Simulation summary

We ran CCSD(T)//ωB97X-D3(BJ) on gaseous ReS (name: rhenium monosulfide) (remark: not checked against measurements; includes a large, rough spin-orbit shift) and found that its anion vertical detachment energy is 2.16 eV.
We ran PBEsol (partly with r2SCAN force constants) + T-matrix and Boltzmann transport on As on O's site in MgO (space group Fm-3m) (charge +1, 2 unpaired electrons, no free-carrier scattering, 1e20 defects/cm³) (remark: the same calculation in r2SCAN missed its lab check on dopants that give free carriers; leaves out scattering by the defect's spin or reorientation) and found that its average defect scattering rate of 2 THz phonons from mass contrast alone is 0.70 ns⁻¹, its average defect scattering rate of 3 THz phonons from mass contrast alone is 5.0 ns⁻¹, its average defect scattering rate of 4 THz phonons from mass contrast alone is 30 ns⁻¹, its average defect scattering rate of 6 THz phonons from mass contrast alone is 160 ns⁻¹, its average defect scattering rate of 8 THz phonons from mass contrast alone is 27 ns⁻¹ and its average defect scattering rate of 12 THz phonons from mass contrast alone is 20 ns⁻¹.
When antisite disorder in NbSi2 (space group P6222) (long-range order parameter 0.50, where 1 is ordered and 0 random) is calculated with GGA-PBEsol (remark: the lattice partly rebuilt itself on relaxing; not fully relaxed), the smallest nearest-neighbour separation between niobium atoms is 2.65 Å, the closest Nb···Si contact is 2.39 Å and the smallest nearest-neighbour separation between silicon atoms is 2.25 Å.
When a Zn atom (neighbours O at 1.92, 1.92 and 2.00 Å; nearest metal Ga at 2.62 Å; 4.79 Å from the defect) at an O vacancy holding one H (charge 0; as H on metal; the missing O was bonded to 2 Ga and 1 Zn; nearest metals Zn at 1.8 Å, Ga at 1.8 Å, Ga at 2.4 Å, Ga at 3.0 Å and Ga at 3.3 Å) in amorphous gallium zinc oxide with an atomic Ga:Zn ratio of 2:1 is calculated with r²SCAN (remark: a learned potential made the glass; this form is never the stable one in HSE06), the local s spin magnetization inside the PAW sphere is 0.028 electrons, the atomic p spin population (PAW sphere) is 0.039 electrons and the d-orbital spin population in the atom's PAW sphere is 0.024 electrons.
When MoO2Cl2 adsorbed on Si(100)-(2×1):Cl with one Cl per dimer atom (1.18 nm² of surface per supercell) is calculated with ωB97M-V//r2SCAN+rVV10 (remark: not checked against measurements), the molecular adsorption energy, E(surface + molecule) − E(surface) − E(molecule) is -0.34 eV.
When the H<sub>2</sub>Se adsorption complex on clean Co(0001) (coverage 1.19 per nm², reacted: split into Se (on Co) and 2 × H (on Co), 2 Se-H bonds opened) is calculated with RPBE (remark: the same calculation in r2SCAN+rVV10 missed its lab check; other products may be lower), the reactive adsorption energy from the gas (negative if exothermic) is -2.55 eV.
When the (H<sub>i</sub> + N<sub>Ge</sub>) complex in diamond-cubic germanium (space group Fd-3m) (at the measured lattice, charge 0, atom: N with 1 H at 1.06 Å and 3 Ge at 2.08 Å, part of the defect) is calculated with r2SCAN ΔSCF (remark: such values missed their lab check; one k-point can split like atoms by about 0.3 eV), the ΔE<sub>B</sub>(N 1s) relative to N_Ge (q = -1) is 1.25 eV, the N 1s initial-state CLS vs. N_Ge (q = -1) is 1.14 eV and the final-state relaxation contribution to the N 1s BE shift (reference: N on the Ge sublattice at charge -1) is 0.11 eV.
We ran PBE0-D3(BJ) on r2SCAN+rVV10 geometries on one H2 molecule in normal-density amorphous SiO<sub>2</sub> generated by bond switching (single-cell bottleneck in a ring containing 8 silicon and 8 oxygen atoms, center-to-nearest-atom distance 2.12 Å in the pristine glass, closest approach 2.41 Å between H and O) (remark: the same calculation in r2SCAN+rVV10 missed its lab check on average over such films; the glass is a bond-switching model) and found that its permeation barrier (highest point on the lowest-barrier path through the glass, relative to the free gas) is 0.29 eV and its overall diffusion barrier along the optimal minimum-energy path (MEP) through the glass, referenced to the lowest-energy site is 0.42 eV.
When Sc/F co-substituted polar orthorhombic Hf<sub>0.5</sub>Zr<sub>0.5</sub>O<sub>2</sub>, Sc at 6.25% of the cation sublattice and F at 3.12% of the anion sublattice (fully relaxed Hf<sub>15</sub>Zr<sub>15</sub>Sc<sub>2</sub>O<sub>62</sub>F<sub>2</sub> supercell, one special quasi-random structure) is calculated with HSE (remark: not checked against measurements), the orientationally averaged ε<sub>∞</sub> is 4.47.
When Al substituting for Ga, with H added, near the a-Al<sub>2</sub>O<sub>3</sub>/a-InGa<sub>3</sub>Zn<sub>2</sub>O<sub>8</sub> interface (within non-crystalline InGa<sub>3</sub>Zn<sub>2</sub>O<sub>8</sub>, 0.3 Å from interface no. 1) is calculated with HISS (remark: one site in one model; shallow levels aren't counted), the thermodynamically stable charge state for all Fermi levels in the gap of amorphous InGa<sub>3</sub>Zn<sub>2</sub>O<sub>8</sub> is 1 e.
We ran PBEsol ΔSCF on r2SCAN+rVV10 geometries on a surface Al atom (bonded to 3 N, and to O of the adsorbate; 0.1 Å below the adsorbate-free surface's top heavy atom) beside intact adsorbed MeOH on bare AlN(10-10) (coverage 1.08 per nm²) (remark: its lab check passed, but had no case like this; its calibration, in a metal, may not carry over; at best metastable, as a reacted form is lower) and found that its Al 2p3/2 core ionization energy (relative to the vacuum level of the surface with no adsorbate, calibrated using one experimental peak) is 78.09 eV.
We ran r2SCAN on r2SCAN+rVV10 geometries on the reaction Ga-O + H2 → Ga-H + H-O of one molecule with one Ga-O bond in amorphous phase of InGaZnO<sub>4</sub> (at one 1.86 Å bond picked as typical, with the attacked Ga bonded to 4 O, and the leaving O to 2 Ga, 1 Zn and 1 In at angles of 83°, 98° and 116° to the bond) (remark: not checked against measurements; a learned potential made the glass; the search is unsure in glasses with a metal) and found that its energy of the molecular precursor state relative to the gas-phase molecule plus the empty glass is 1.03 eV.
We ran r²SCAN on Re<sub>3</sub>Ge<sub>7</sub> (space group Cmcm) (r²SCAN geometry, a < b < c setting) and found that its average Fermi velocity is 2.80 ×10⁵ m/s.
We ran rev-vdW-DF2//r2SCAN+rVV10 on (cyclopentadienyl)tris(dimethylamido)hafnium adsorbed on a full inhibitor layer of pyridine (bound by pyridine → pyridine*; 2.5 per nm²) on bare Ru(0001) (1.57 nm² cell) (remark: not checked against measurements) and found that its molecular adsorption energy, E(surface + molecule) − E(surface) − E(molecule) is -0.81 eV.
When the reaction Ru(tmm)(CO)3 → Ru(tmm)(CO)2* + CO (Ru(tmm)(CO)3 = tricarbonyl(trimethylenemethane)ruthenium) on native oxide of tungsten, modeled as amorphous WO<sub>3</sub> with 4.1 OH per nm² (1.46 nm² of surface per supercell) is calculated with optB88-vdW//r2SCAN+rVV10 (remark: r2SCAN+rVV10 missed its lab check on barriers; one patch of a glass that a learned potential made), the activation energy from the adsorbed state is 1.58 eV and the TS energy relative to separated reactants is 0.74 eV.
We ran r²SCAN on La-doped tetragonal (P42/nmc) ZrO<sub>2</sub> with La on 6.25% of cation sites and compensating vacancies on 1.56% of O sites (coherent with the (001) plane of the polar phase at -2% biaxial strain, in its own most stable orientation, one SQS supercell (Zr<sub>30</sub>La<sub>2</sub>O<sub>63</sub>)) (remark: not checked against measurements; the tetragonal cell is distorted, and is tetragonal only on average) and found that its shortest axis of the pseudocubic unit cell is 4.997 Å, its length of the middle pseudocubic axis is 5.211 Å and its longest edge of the pseudocubic cell is 5.298 Å.